Relaxed structures from a DFT study of MeOH adsorbed on fluorinated α-Al2O3(0001), with 5.1 terminal F and 5.1 bridging F per nm²

They can include metastable forms and reference structures, such as a clean host or a free molecule. Learned potentials proposed many of the starting structures, and made any amorphous part.

A slab (Al56CF28H4O71), relaxed in r2SCAN+rVV10 with the first 42 atoms held:
160
Lattice="12.5758 0 0 -6.2879 10.891 0 0 0 28" pbc="T T F"
F 8.126 1.446 5.001
F 3.639 3.002 5.001
F -0.848 4.56 5
F 7.23 6.113 5.001
F 2.74 7.672 5
F -1.755 9.225 5
F 6.331 10.783 5
Al 0.031 0.167 6.603
Al 8.114 1.724 6.604
Al 3.624 3.28 6.603
Al -0.867 4.836 6.604
Al 7.217 6.391 6.604
Al 2.726 7.947 6.604
Al -1.766 9.503 6.603
F 8.436 0.029 7.319
F 3.944 1.585 7.319
F -0.547 3.14 7.318
F 7.538 4.697 7.318
F 3.046 6.253 7.318
F -1.444 7.808 7.318
F 6.639 9.364 7.318
O 11.106 0.622 7.385
O 1.325 1.072 7.357
O 6.614 2.178 7.385
O 9.409 2.628 7.357
O 2.123 3.734 7.385
O 4.918 4.184 7.357
O -2.368 5.29 7.385
O 0.427 5.74 7.357
O 5.716 6.846 7.385
O -4.065 7.295 7.357
O 1.225 8.402 7.385
O 4.02 8.852 7.357
O -3.267 9.957 7.385
O -0.472 10.407 7.357
Al 5.508 1.033 8.221
Al 1.017 2.589 8.221
Al 9.102 4.145 8.221
Al 4.61 5.701 8.221
Al 0.118 7.257 8.221
Al -4.372 8.813 8.221
Al 3.712 10.369 8.221
Al 2.665 0.471 8.541
Al 10.748 2.028 8.541
Al 6.257 3.584 8.543
Al 1.761 5.136 8.546
Al -2.728 6.692 8.544
Al 5.359 8.248 8.539
Al 0.865 9.803 8.543
O 4.291 0.111 9.469
O 6.814 0.526 9.488
O 9.612 0.898 9.466
O -0.203 1.665 9.47
O 2.323 2.082 9.489
O 5.12 2.456 9.468
O 7.883 3.22 9.465
O 10.409 3.634 9.489
O 0.624 4.01 9.473
O 3.391 4.776 9.47
O 5.914 5.196 9.486
O 8.714 5.566 9.465
O -1.101 6.334 9.47
O 1.423 6.747 9.488
O 4.22 7.124 9.467
O 6.98 7.896 9.457
O -3.064 8.311 9.48
O -0.27 8.679 9.471
O 2.493 9.442 9.469
O 5.014 9.861 9.489
O -4.761 10.239 9.466
Al 0.015 0.01 10.29
Al 8.104 1.568 10.284
Al 3.609 3.122 10.296
Al -0.89 4.679 10.312
Al 7.205 6.241 10.298
Al 2.708 7.783 10.291
Al -1.782 9.341 10.297
Al 5.376 1.032 10.818
Al 0.882 2.589 10.821
Al 8.968 4.146 10.829
Al 4.486 5.693 10.822
Al -0.027 7.247 10.83
Al -4.501 8.815 10.812
Al 3.582 10.361 10.813
O 8.356 0.131 11.646
O 11.153 0.509 11.63
O 6.659 2.073 11.633
O 9.186 2.482 11.649
O 2.17 3.624 11.633
O 7.452 4.804 11.634
O -2.309 5.169 11.627
O 5.766 6.734 11.631
O 8.282 7.178 11.612
O 1.272 8.289 11.632
O 6.56 9.479 11.644
O -3.217 9.858 11.627
O -0.692 10.265 11.649
O 1.103 0.933 11.652
O 3.867 1.695 11.656
O -0.627 3.245 11.67
O 4.699 4.038 11.656
O 0.204 5.593 11.656
O 2.969 6.358 11.652
O -1.535 7.913 11.663
O 3.798 8.708 11.656
Al 2.732 0.57 12.581
Al 10.813 2.123 12.576
Al 6.347 3.693 12.594
Al 1.823 5.233 12.577
Al -2.699 6.776 12.62
Al 5.439 8.336 12.564
Al 0.929 9.897 12.568
Al 12.473 0 12.879
Al 7.96 1.566 12.867
Al 3.482 3.12 12.887
Al -1.052 4.664 12.922
Al 7.105 6.225 12.9
Al 2.583 7.771 12.883
Al -1.914 9.338 12.887
F 8.674 5.792 13.648
O 6.879 0.41 13.732
O 2.372 1.978 13.74
O 5.97 5.09 13.735
O 1.478 6.64 13.738
O -3.014 8.227 13.749
O 5.081 9.744 13.737
F 9.545 0.991 13.757
O -0.427 1.501 13.771
F 5.04 2.565 13.822
O 7.671 3.056 13.79
O 10.449 3.497 13.785
F 0.545 4.116 13.82
O 3.17 4.631 13.765
O -1.31 6.191 13.774
F 4.143 7.234 13.813
O 6.76 7.751 13.755
F -0.337 8.797 13.802
O 2.272 9.283 13.775
F -4.832 10.348 13.799
O -2.208 10.862 13.765
Al 3.574 10.201 14.447
Al 5.377 0.877 14.496
Al 0.864 2.425 14.505
Al 4.469 5.54 14.504
Al -0.024 7.1 14.509
Al -4.522 8.64 14.52
Al 9 3.671 14.8
F 8.746 4.871 15.911
H 9.55 1.459 16.039
F 3.546 10.697 16.033
F 5.453 1.137 16.112
O 9.186 2.362 16.127
F 0.806 2.654 16.121
F 4.442 5.792 16.117
F -0.002 7.392 16.116
F -4.583 8.954 16.12
H 7.517 1.869 17.287
C 8.453 2.413 17.398
H 8.28 3.46 17.614
H 9.085 1.961 18.158

A slab (Al56CF28H4O71), relaxed in r2SCAN+rVV10 with the first 42 atoms held:
160
Lattice="12.5758 0 0 -6.2879 10.891 0 0 0 28" pbc="T T F"
F 8.126 1.446 5.001
F 3.639 3.002 5.001
F -0.848 4.56 5
F 7.23 6.113 5.001
F 2.74 7.672 5
F -1.755 9.225 5
F 6.331 10.783 5
Al 0.031 0.167 6.603
Al 8.114 1.724 6.604
Al 3.624 3.28 6.603
Al -0.867 4.836 6.604
Al 7.217 6.391 6.604
Al 2.726 7.947 6.604
Al -1.766 9.503 6.603
F 8.436 0.029 7.319
F 3.944 1.585 7.319
F -0.547 3.14 7.318
F 7.538 4.697 7.318
F 3.046 6.253 7.318
F -1.444 7.808 7.318
F 6.639 9.364 7.318
O 11.106 0.622 7.385
O 1.325 1.072 7.357
O 6.614 2.178 7.385
O 9.409 2.628 7.357
O 2.123 3.734 7.385
O 4.918 4.184 7.357
O -2.368 5.29 7.385
O 0.427 5.74 7.357
O 5.716 6.846 7.385
O -4.065 7.295 7.357
O 1.225 8.402 7.385
O 4.02 8.852 7.357
O -3.267 9.957 7.385
O -0.472 10.407 7.357
Al 5.508 1.033 8.221
Al 1.017 2.589 8.221
Al 9.102 4.145 8.221
Al 4.61 5.701 8.221
Al 0.118 7.257 8.221
Al -4.372 8.813 8.221
Al 3.712 10.369 8.221
Al 2.66 0.468 8.546
Al 10.747 2.025 8.544
Al 6.257 3.58 8.54
Al 1.763 5.136 8.543
Al -2.725 6.694 8.541
Al 5.358 8.252 8.541
Al 0.868 9.807 8.543
O 4.289 0.108 9.47
O 6.813 0.528 9.486
O 9.612 0.898 9.465
O -0.202 1.666 9.47
O 2.321 2.079 9.488
O 5.119 2.456 9.467
O 7.878 3.228 9.457
O 10.41 3.643 9.48
O 0.628 4.011 9.471
O 3.391 4.775 9.469
O 5.913 5.194 9.488
O 8.713 5.572 9.466
O -1.099 6.334 9.468
O 1.425 6.75 9.488
O 4.222 7.122 9.465
O 6.984 7.889 9.47
O -3.067 8.305 9.489
O -0.27 8.679 9.468
O 2.493 9.443 9.465
O 5.019 9.857 9.489
O -4.765 10.233 9.473
Al 0.008 0.012 10.312
Al 8.103 1.574 10.298
Al 3.607 3.115 10.291
Al -0.884 4.674 10.297
Al 7.201 6.234 10.29
Al 2.714 7.792 10.284
Al -1.78 9.346 10.296
Al 5.384 1.025 10.822
Al 0.872 2.579 10.83
Al 8.973 4.147 10.812
Al 4.48 5.694 10.813
Al -0.014 7.255 10.818
Al -4.508 8.812 10.821
Al 3.579 10.37 10.829
O 8.35 0.136 11.634
O 11.166 0.501 11.627
O 6.664 2.066 11.63
O 9.18 2.51 11.612
O 2.171 3.621 11.632
O 7.459 4.811 11.644
O -2.318 5.19 11.627
O 0.206 5.598 11.65
O 2.966 6.355 11.646
O 5.764 6.733 11.63
O 1.27 8.296 11.633
O 3.796 8.705 11.649
O -3.22 9.847 11.633
O 1.103 0.926 11.656
O 3.867 1.691 11.652
O -0.637 3.246 11.662
O 4.697 4.041 11.656
O 8.29 7.156 11.652
O -1.522 7.918 11.655
O 6.559 9.469 11.67
O -0.691 10.261 11.656
Al 2.721 0.566 12.576
Al 10.775 2.108 12.619
Al 6.337 3.668 12.564
Al 1.827 5.23 12.567
Al -2.658 6.793 12.581
Al 5.423 8.346 12.576
Al 0.957 9.917 12.594
Al 8.003 1.557 12.899
Al 3.481 3.103 12.882
Al -1.016 4.671 12.886
Al 7.083 6.224 12.879
Al 2.57 7.79 12.867
Al -1.908 9.343 12.887
Al 6.134 10.888 12.921
F 9.572 1.124 13.648
O 6.868 0.422 13.735
O 2.376 1.972 13.737
O 10.46 3.56 13.749
O 5.979 5.076 13.737
O 1.489 6.633 13.732
O -3.018 8.201 13.739
O -0.411 1.524 13.774
F 5.041 2.566 13.813
O 7.658 3.083 13.755
F 0.561 4.129 13.802
O 3.17 4.615 13.774
F 8.642 5.681 13.798
O -1.31 6.194 13.765
F 4.155 7.215 13.757
O 6.76 7.724 13.77
F -0.35 8.789 13.822
O 2.282 9.279 13.79
O 5.059 9.721 13.785
F -4.845 10.339 13.82
O -2.22 10.854 13.765
Al 4.472 5.534 14.447
Al 5.367 0.872 14.504
Al 0.875 2.433 14.509
Al 8.952 3.973 14.519
Al -0.013 7.1 14.496
Al -4.526 8.648 14.504
Al 3.61 9.896 14.8
F 9.644 0.204 15.911
F 4.444 6.03 16.033
H 4.159 7.683 16.037
F 5.341 1.123 16.117
F 0.896 2.725 16.116
F 8.891 4.287 16.12
F 0.062 7.361 16.112
O 3.799 8.588 16.127
F -4.583 8.877 16.121
H 2.094 8.143 17.256
C 3.055 8.636 17.392
H 2.93 9.684 17.637
H 3.655 8.131 18.143

A slab (Al56CF28H4O71), relaxed in r2SCAN+rVV10 with the first 42 atoms held:
160
Lattice="12.5758 0 0 -6.2879 10.891 0 0 0 28" pbc="T T F"
F 8.126 1.446 5.001
F 3.639 3.002 5.001
F -0.848 4.56 5
F 7.23 6.113 5.001
F 2.74 7.672 5
F -1.755 9.225 5
F 6.331 10.783 5
Al 0.031 0.167 6.603
Al 8.114 1.724 6.604
Al 3.624 3.28 6.603
Al -0.867 4.836 6.604
Al 7.217 6.391 6.604
Al 2.726 7.947 6.604
Al -1.766 9.503 6.603
F 8.436 0.029 7.319
F 3.944 1.585 7.319
F -0.547 3.14 7.318
F 7.538 4.697 7.318
F 3.046 6.253 7.318
F -1.444 7.808 7.318
F 6.639 9.364 7.318
O 11.106 0.622 7.385
O 1.325 1.072 7.357
O 6.614 2.178 7.385
O 9.409 2.628 7.357
O 2.123 3.734 7.385
O 4.918 4.184 7.357
O -2.368 5.29 7.385
O 0.427 5.74 7.357
O 5.716 6.846 7.385
O -4.065 7.295 7.357
O 1.225 8.402 7.385
O 4.02 8.852 7.357
O -3.267 9.957 7.385
O -0.472 10.407 7.357
Al 5.508 1.033 8.221
Al 1.017 2.589 8.221
Al 9.102 4.145 8.221
Al 4.61 5.701 8.221
Al 0.118 7.257 8.221
Al -4.372 8.813 8.221
Al 3.712 10.369 8.221
Al 2.66 0.468 8.546
Al 10.747 2.025 8.544
Al 6.257 3.58 8.54
Al 1.763 5.136 8.543
Al -2.725 6.694 8.541
Al 5.358 8.252 8.541
Al 0.868 9.807 8.543
O 4.289 0.108 9.47
O 6.813 0.528 9.486
O 9.612 0.898 9.465
O -0.202 1.666 9.47
O 2.321 2.079 9.488
O 5.119 2.456 9.468
O 7.878 3.228 9.457
O 10.41 3.643 9.48
O 0.628 4.011 9.471
O 3.391 4.775 9.469
O 5.913 5.194 9.488
O 8.713 5.572 9.466
O -1.099 6.334 9.469
O 1.425 6.75 9.488
O 4.222 7.122 9.466
O 6.984 7.889 9.47
O -3.067 8.305 9.489
O -0.27 8.679 9.468
O 2.493 9.443 9.465
O 5.019 9.857 9.489
O -4.765 10.233 9.473
Al 0.008 0.012 10.312
Al 8.103 1.574 10.298
Al 3.606 3.115 10.291
Al -0.884 4.674 10.297
Al 7.201 6.234 10.29
Al 2.714 7.792 10.284
Al -1.78 9.345 10.296
Al 5.384 1.025 10.822
Al 0.872 2.579 10.83
Al 8.973 4.147 10.812
Al 4.48 5.694 10.813
Al -0.014 7.255 10.818
Al -4.508 8.812 10.821
Al 3.579 10.37 10.83
O 8.35 0.136 11.634
O 11.165 0.501 11.627
O 6.664 2.066 11.631
O 9.18 2.51 11.612
O 2.171 3.621 11.632
O 7.459 4.811 11.644
O -2.318 5.19 11.627
O 0.206 5.598 11.65
O 2.967 6.355 11.647
O 5.764 6.732 11.63
O 1.27 8.296 11.633
O 3.796 8.705 11.649
O -3.22 9.847 11.633
O 1.103 0.926 11.656
O 3.867 1.691 11.652
O -0.637 3.246 11.663
O 4.697 4.04 11.656
O 8.29 7.156 11.652
O -1.522 7.918 11.655
O 6.559 9.469 11.67
O -0.691 10.261 11.656
Al 2.721 0.566 12.577
Al 10.775 2.108 12.62
Al 6.337 3.668 12.564
Al 1.827 5.229 12.568
Al -2.658 6.793 12.581
Al 5.424 8.346 12.577
Al 0.957 9.917 12.594
Al 8.003 1.557 12.9
Al 3.481 3.103 12.883
Al -1.016 4.671 12.887
Al 7.083 6.224 12.879
Al 2.57 7.79 12.867
Al -1.908 9.343 12.887
Al 6.134 10.888 12.922
F 9.572 1.124 13.649
O 6.868 0.422 13.735
O 2.376 1.972 13.738
O 10.46 3.559 13.749
O 5.979 5.076 13.737
O 1.489 6.633 13.732
O -3.018 8.201 13.74
O -0.411 1.524 13.774
F 5.041 2.566 13.813
O 7.658 3.083 13.755
F 0.561 4.129 13.802
O 3.17 4.615 13.774
F 8.642 5.681 13.799
O -1.31 6.194 13.765
F 4.156 7.214 13.757
O 6.76 7.724 13.77
F -0.35 8.789 13.822
O 2.282 9.279 13.79
O 5.059 9.721 13.785
F -4.845 10.339 13.82
O -2.22 10.854 13.765
Al 4.472 5.533 14.447
Al 5.367 0.872 14.504
Al 0.875 2.433 14.509
Al 8.952 3.972 14.52
Al -0.013 7.1 14.496
Al -4.526 8.648 14.505
Al 3.61 9.895 14.8
F 9.644 0.202 15.913
F 4.445 6.028 16.033
H 4.159 7.681 16.038
F 5.34 1.124 16.117
F 0.896 2.725 16.116
F 8.891 4.287 16.12
F 0.063 7.361 16.112
O 3.798 8.585 16.126
F -4.583 8.878 16.121
H 2.11 8.117 17.271
C 3.059 8.636 17.395
H 2.91 9.684 17.623
H 3.675 8.157 18.15
